Computed values

According to r²SCAN, the (110) surface plane of tantalum trialuminide (TaAl3) (space group I4/mmm) (D0₂₂, 16.3 Å thick slab, stepped termination, 5.42 Å × 8.50 Å surface cell, Al atom 1.03 Å below the topmost atom) has a Bader charge of 0.32 e and a d_min(Al-Ta) of 2.728 angstrom.

According to r²SCAN, the (111) surface plane of CuZn (space group Pm-3m) (16.9 Å thick slab, stepped cleavage, 4.13 × 7.15 Å surface cell, Zn atom 0.63 Å below the topmost atom) (remark: may depend on the slab's thickness) has a Bader charge of 0.19 e and a d_min(Zn-Cu) of 2.513 angstrom.

At the r²SCAN level, the (001) surface plane of bismuth oxyselenide (Bi2O2Se) (space group I4/mmm) (anti-ThCr2Si2-type structure, 18.4 Å slab, with a stepped cut in a cell of 3.89 × 7.79 Å, for the outermost Se atom) (remark: the clean faces are a reconstruction, which may need heat to form; may depend on the slab's thickness) shows a Bader charge of -0.87 e and a d_min(Se-Bi) of 2.805 angstrom.

According to r²SCAN, the (100) surface plane of iron monoaluminide (FeAl) (space group Pm-3m) (Fe/Al-terminated two-faced slab of 17.0 Å, cleaved where planes are 1.42 Å apart, reconstructed, a × b = 5.68 × 5.68 Å, Al atom at z = −1.41 Å from the outermost atom of the Fe face) (remark: a lower, probably false magnetic state was set aside) has a Bader charge of 1.83 e and a d_min(Al-Fe) of 2.448 angstrom.

At the r²SCAN level, the (210) surface plane of zirconium(III) nitride (ZrN) (space group Fm-3m) (15.4 Å thick slab, stepped cleavage, 4.59 × 10.25 Å surface cell, Zr atom 1.09 Å below the topmost atom) (remark: r2SCAN probably overstates the clean faces' magnetism) shows a Bader charge of 1.95 e, a d_min(Zr-N) of 2.176 angstrom and a site-resolved magnetic moment of 0.01 μ_B.

At the r²SCAN level, the (001) surface plane of platinum monosilicide (PtSi) (space group Pnma) (MnP-type structure, axes b < a < c, 17.9 Å slab, cut between atomic planes 0.98 Å apart, with Si outermost on both sides, reconstructed in a cell of 5.61 × 7.22 Å, on one of the slab's two faces, for the Pt atom 1.41 Å below the outermost atom) (remark: in r2SCAN the structure is unstable, or nearly so, even before it's strained) shows a Bader charge of -1.01 e and a d_min(Pt-Si) of 2.401 angstrom.